## MnP-type NiSi(010) / 4 atomic planes of hcp Ti(0001) / bcc W(110) junction, stack listed bottom to top, 3:12:13 surface unit cells, maximum strain 2.9%, twist between close-packed rows of successive crystals 13° then 0°
GGA-PBEsol results
remark: the same calculation in r2SCAN missed its lab check; an idealized interface
work of adhesion (between the lower NiSi and the Ti): 4.34 J/m²
work of adhesion Wad at the Ti/upper W interface: 5.30 J/m²

## Ta(110)/Al(111) bcc/fcc interface, sequence from the lowest layer up, 5:6 near-coincidence of surface cells, strains within 2.3%, 19° rotation between one crystal's close-packed rows and the next's
r²SCAN results
remark: this method missed its lab check; an idealized interface
work of adhesion between lower Ta and upper Al: 3.49 J/m²

## fcc Ir(111) / 4 atomic planes of fcc Rh(111) / fcc Ir(111) junction, layer sequence from the bottom, maximum strain of 0.8%, close-packed rows unrotated, leads aligned with each other
GGA-PBEsol results
remark: the same calculation in r2SCAN missed its lab check; an idealized interface
work of adhesion Wad at the Rh/upper Ir interface: 5.22 J/m²

## Mo(110)/Ir(111) bcc/fcc interface, intermixed interface with ~25% of atoms randomly swapped between its two planes, lowest-energy of 3 small models, bottom crystal first, 14:15 matched surface cells, up to 1.1% strain, close-packed rows mutually rotated by 11°
r²SCAN results
remark: this method missed its lab check; the mixing is imposed, and needn't be stable
work of adhesion (WoA) at the bottom Mo/top Ir interface, incl. demixing energy: 5.59 J/m²

## bcc Mo(110) / C11b WSi2(110) junction, sequence from the lowest layer up, 10:4 near-coincidence of surface cells, strains within 0.7%, 5° rotation between one crystal's close-packed rows and the next's
r²SCAN results
remark: this method missed its lab check; an idealized interface; a lower structure may exist
work of adhesion between lower Mo and upper WSi2: 4.48 J/m²

## hcp Ru(0001) / 3 atomic planes of Ta-terminated rock-salt TaN(111) / CsCl-type RuAl(110) junction, stack listed bottom to top, 21:16:11 surface unit cells, maximum strain 2.7%, twist between close-packed rows of successive crystals 11° then 11°
GGA-PBEsol results
remark: the same calculation in r2SCAN missed its lab check; an idealized interface
work of adhesion (W_adh) of the TaN interlayer to the lower Ru: 5.88 J/m²
work of adhesion of the top RuAl on TaN: 5.21 J/m²

## bcc Mo(001) / Ni-terminated CsCl-type NiAl(001) junction, sequence from the lowest layer up, 4:5 near-coincidence of surface cells, strains within 0.8%, 27° rotation between one crystal's close-packed rows and the next's
GGA-PBEsol results
remark: the same calculation in r2SCAN missed its lab check; an idealized interface
work of adhesion between lower Mo and upper NiAl: 4.40 J/m²

## fcc Cu(111)/bcc Nb(110)/fcc Cu(111) trilayer with a spacer 4 atomic planes thick, bottom-up layer order, 14:10:14 surface meshes in the common cell, largest strain 2.1%, in-plane misorientation of close-packed rows 9° between layers 1 and 2 and 9° between layers 2 and 3, crystal axes of the two leads aligned
GGA-PBEsol results
remark: the same calculation in r2SCAN missed its lab check; an idealized interface
work of adhesion Wad at the Nb/upper Cu interface: 3.39 J/m²

## the hcp Ti(0001) / C11b MoSi2(110) junction, listed from the bottom up, matched at 7:3 surface cells, strained by up to 0.5%, each crystal's close-packed rows turned from the last one's by 19°
GGA-PBEsol results
remark: the same calculation in r2SCAN missed its lab check; an idealized interface
work of adhesion between lower Ti and upper MoSi2: 4.31 J/m²

## fcc Rh(111) / 1 atomic plane of rock-salt TiN(001) / fcc Rh(111) junction, bottom-to-top order, 16:11:16 commensurate interface supercell (surface cells per layer), max. strain 1.6%, layer-to-layer twist of close-packed rows 4°, then 4°, top electrode twinned with respect to the bottom one
GGA-PBEsol results
remark: the same calculation in r2SCAN missed its lab check; an idealized interface
adhesion energy per unit area at the upper Rh/TiN interface: 2.50 J/m²

## the bcc Mo(110) / 4 atomic planes of rock-salt HfN(001) / bcc Mo(110) junction, listed from the bottom up, matched at 7:5:7 surface cells, strained by up to 1.7%, each crystal's close-packed rows turned from the last one's by 9° then 9°
GGA-PBEsol results
remark: the same calculation in r2SCAN missed its lab check; an idealized interface
adhesion energy per unit area at the upper Mo/HfN interface: 2.65 J/m²

## hcp Ru(0001)/NaCl-type TiC(001)/hcp Ru(0001) double interface enclosing 4 atomic planes of TiC, stack listed bottom to top, 15:10:15 surface unit cells, maximum strain 1.8%, twist between close-packed rows of successive crystals 4° then 4°
r²SCAN results
remark: this method missed its lab check; an idealized interface
adhesion energy per unit area at the upper Ru/TiC interface: 3.20 J/m²